DFT results

L10 PdCd, r²SCAN geometry; r2SCAN + Boltzmann transport with a constant relaxation time (remark: this method missed its lab check on Hall coefficients for a constant mean free path; the mean Hall coefficient's sign depends on the scattering that is assumed); ordinary Hall coefficient for B ∥ a and ωcτ ≪ 1 at 295 K (RH < 0 for electrons): -0.412 ×10⁻¹⁰ m³/C; normal Hall coefficient at 295 K in a weak magnetic field parallel to c (negative for n-type conduction): 0.911 ×10⁻¹⁰ m³/C; ordinary ⟨RH⟩ (295 K, B → 0, orientation average): 0.029 ×10⁻¹⁰ m³/C
LaRhSi3 [I4mm], r2SCAN structure; HSE06 + Boltzmann transport with a constant mean free path (remark: the same calculation in r2SCAN missed its lab check); ordinary Hall coefficient for B ∥ a and ωcτ ≪ 1 at 295 K (RH < 0 for electrons): 0.143 ×10⁻¹⁰ m³/C; normal Hall coefficient at 295 K in a weak magnetic field parallel to c (negative for n-type conduction): 2.45 ×10⁻¹⁰ m³/C; ordinary ⟨RH⟩ (295 K, B → 0, orientation average): 0.913 ×10⁻¹⁰ m³/C
Zr5GeSb3 [P6_3/mcm, hexagonal], r²SCAN geometry; r2SCAN + Boltzmann transport with a constant relaxation time (remark: this method missed its lab check on Hall coefficients for a constant mean free path); ordinary Hall coefficient for B ∥ a and ωcτ ≪ 1 at 295 K (RH < 0 for electrons): -23.4 ×10⁻¹⁰ m³/C; normal Hall coefficient at 295 K in a weak magnetic field parallel to c (negative for n-type conduction): -9.47 ×10⁻¹⁰ m³/C; ordinary ⟨RH⟩ (295 K, B → 0, orientation average): -18.8 ×10⁻¹⁰ m³/C
YNiC2 [Amm2, orthorhombic], relaxed using the r2SCAN functional, a the shortest axis and c the longest; r2SCAN + Boltzmann transport with a constant mean free path (remark: this method missed its lab check; the lattice has imaginary phonons at 295 K in one or more functionals; a component's sign depends on the scattering that is assumed; so anisotropic that a polycrystal's value can lie far from the mean); ordinary Hall coefficient for B ∥ a and ωcτ ≪ 1 at 295 K (RH < 0 for electrons): 18.1 ×10⁻¹⁰ m³/C; weak-field ordinary Hall coefficient at 295 K with the magnetic field along the b axis: -2.28 ×10⁻¹⁰ m³/C; normal Hall coefficient at 295 K in a weak magnetic field parallel to c (negative for n-type conduction): -0.993 ×10⁻¹⁰ m³/C; ordinary ⟨RH⟩ (295 K, B → 0, orientation average): 4.96 ×10⁻¹⁰ m³/C
YNiGe [Pnma, orthorhombic], r2SCAN cell and atomic positions, with c > a > b; HSE06 + Boltzmann transport with a constant relaxation time (remark: the same calculation in r2SCAN missed its lab check on Hall coefficients for a constant mean free path); ordinary Hall coefficient for B ∥ a and ωcτ ≪ 1 at 295 K (RH < 0 for electrons): 6.12 ×10⁻¹⁰ m³/C; weak-field ordinary Hall coefficient at 295 K with the magnetic field along the b axis: 0.301 ×10⁻¹⁰ m³/C; normal Hall coefficient at 295 K in a weak magnetic field parallel to c (negative for n-type conduction): 3.63 ×10⁻¹⁰ m³/C; ordinary ⟨RH⟩ (295 K, B → 0, orientation average): 3.35 ×10⁻¹⁰ m³/C
ReGe2 [C2/m], r2SCAN structure, axes b < c < a; r2SCAN + SOC + Boltzmann transport with a constant relaxation time (remark: the same calculation in r2SCAN missed its lab check on Hall coefficients for a constant mean free path; a component's sign depends on the scattering that is assumed; so anisotropic that a polycrystal's value can lie far from the mean); ordinary ⟨RH⟩ (295 K, B → 0, orientation average): -4.55 ×10⁻¹⁰ m³/C
NiAs-type ScTe [P6_3/mmc, hexagonal], r²SCAN geometry; PBEsol + Boltzmann transport with a constant relaxation time (remark: the same calculation in r2SCAN missed its lab check on Hall coefficients for a constant mean free path; without dispersion, so weakly bound layers or chains may lie too far apart; so anisotropic that a polycrystal's value can lie far from the mean); ordinary Hall coefficient for B ∥ a and ωcτ ≪ 1 at 295 K (RH < 0 for electrons): -1.27 ×10⁻¹⁰ m³/C; normal Hall coefficient at 295 K in a weak magnetic field parallel to c (negative for n-type conduction): 8.17 ×10⁻¹⁰ m³/C; ordinary ⟨RH⟩ (295 K, B → 0, orientation average): 1.88 ×10⁻¹⁰ m³/C
LuAlSi [Cmcm], r2SCAN structure, axes a < c < b; r2SCAN + Boltzmann transport with a constant relaxation time (remark: this method missed its lab check on Hall coefficients for a constant mean free path; the mean Hall coefficient's sign depends on the scattering that is assumed; so anisotropic that a polycrystal's value can lie far from the mean); ordinary Hall coefficient for B ∥ a and ωcτ ≪ 1 at 295 K (RH < 0 for electrons): -2.40 ×10⁻¹⁰ m³/C; weak-field ordinary Hall coefficient at 295 K with the magnetic field along the b axis: -3.13 ×10⁻¹⁰ m³/C; normal Hall coefficient at 295 K in a weak magnetic field parallel to c (negative for n-type conduction): 3.69 ×10⁻¹⁰ m³/C; ordinary ⟨RH⟩ (295 K, B → 0, orientation average): -0.617 ×10⁻¹⁰ m³/C
La2Ni2In [P4/mbm, tetragonal], r²SCAN geometry; r2SCAN + Boltzmann transport with a constant relaxation time (remark: this method missed its lab check on Hall coefficients for a constant mean free path; the mean Hall coefficient's sign depends on the scattering that is assumed); ordinary Hall coefficient for B ∥ a and ωcτ ≪ 1 at 295 K (RH < 0 for electrons): 0.208 ×10⁻¹⁰ m³/C; normal Hall coefficient at 295 K in a weak magnetic field parallel to c (negative for n-type conduction): -0.740 ×10⁻¹⁰ m³/C; ordinary ⟨RH⟩ (295 K, B → 0, orientation average): -0.108 ×10⁻¹⁰ m³/C
D024 TiPd3 [P6_3/mmc, hexagonal], r²SCAN geometry; PBEsol + Boltzmann transport with a constant mean free path (remark: the same calculation in r2SCAN missed its lab check); ordinary Hall coefficient for B ∥ a and ωcτ ≪ 1 at 295 K (RH < 0 for electrons): 3.07 ×10⁻¹⁰ m³/C; normal Hall coefficient at 295 K in a weak magnetic field parallel to c (negative for n-type conduction): 11.2 ×10⁻¹⁰ m³/C; ordinary ⟨RH⟩ (295 K, B → 0, orientation average): 5.80 ×10⁻¹⁰ m³/C
C15 ScIr2 [Fd-3m, cubic], r²SCAN geometry; HSE06 + Boltzmann transport with a constant relaxation time (remark: the same calculation in r2SCAN missed its lab check on Hall coefficients for a constant mean free path; the lattice has imaginary phonons at 295 K in one or more functionals; the mean Hall coefficient's sign depends on the scattering that is assumed); ordinary RH (295 K, B → 0): -5.98 ×10⁻¹⁰ m³/C
SrGa2H2 [P-3m1, trigonal], r²SCAN geometry; LAK + Boltzmann transport with a constant mean free path (remark: the same calculation in r2SCAN missed its lab check; its Fermi surface is small, so slight doping could change this greatly; the mean Hall coefficient's sign depends on the scattering that is assumed); ordinary Hall coefficient for B ∥ a and ωcτ ≪ 1 at 295 K (RH < 0 for electrons): -156 ×10⁻¹⁰ m³/C; normal Hall coefficient at 295 K in a weak magnetic field parallel to c (negative for n-type conduction): 97.2 ×10⁻¹⁰ m³/C; ordinary ⟨RH⟩ (295 K, B → 0, orientation average): -71.4 ×10⁻¹⁰ m³/C
ZrBe5 [P6/mmm, hexagonal], r²SCAN geometry; r2SCAN + Boltzmann transport with a constant relaxation time (remark: this method missed its lab check on Hall coefficients for a constant mean free path); ordinary Hall coefficient for B ∥ a and ωcτ ≪ 1 at 295 K (RH < 0 for electrons): 7.24 ×10⁻¹⁰ m³/C; normal Hall coefficient at 295 K in a weak magnetic field parallel to c (negative for n-type conduction): 12.2 ×10⁻¹⁰ m³/C; ordinary ⟨RH⟩ (295 K, B → 0, orientation average): 8.87 ×10⁻¹⁰ m³/C
klockmannite CuSe, r²SCAN geometry; HSE06 + Boltzmann transport with a constant relaxation time (remark: the same calculation in r2SCAN missed its lab check on Hall coefficients for a constant mean free path; so anisotropic that a polycrystal's value can lie far from the mean); ordinary Hall coefficient for B ∥ a and ωcτ ≪ 1 at 295 K (RH < 0 for electrons): 4.43 ×10⁻¹⁰ m³/C; normal Hall coefficient at 295 K in a weak magnetic field parallel to c (negative for n-type conduction): 7.97 ×10⁻¹⁰ m³/C; ordinary ⟨RH⟩ (295 K, B → 0, orientation average): 5.61 ×10⁻¹⁰ m³/C
LuNiC2 [Amm2, orthorhombic], relaxed using the r2SCAN functional, a the shortest axis and c the longest; LAK + Boltzmann transport with a constant mean free path (remark: the same calculation in r2SCAN missed its lab check; the lattice has imaginary phonons at 295 K in one or more functionals; a component's sign depends on the scattering that is assumed; so anisotropic that a polycrystal's value can lie far from the mean); ordinary Hall coefficient for B ∥ a and ωcτ ≪ 1 at 295 K (RH < 0 for electrons): 30.1 ×10⁻¹⁰ m³/C; weak-field ordinary Hall coefficient at 295 K with the magnetic field along the b axis: -2.59 ×10⁻¹⁰ m³/C; normal Hall coefficient at 295 K in a weak magnetic field parallel to c (negative for n-type conduction): -1.07 ×10⁻¹⁰ m³/C; ordinary ⟨RH⟩ (295 K, B → 0, orientation average): 8.82 ×10⁻¹⁰ m³/C
L12 MgAg3 [Pm-3m, cubic], r²SCAN geometry; LAK + Boltzmann transport with a constant mean free path (remark: the same calculation in r2SCAN missed its lab check); ordinary RH (295 K, B → 0): -0.321 ×10⁻¹⁰ m³/C